Simulation summary

Al12 Mo1(110) surface in Im-3, half a layer of Al termination above 2 Al and 2 Al by DFT (r2SCAN) → Al surface-atom displacement along the outward normal, referenced to the slab center -0.43 Å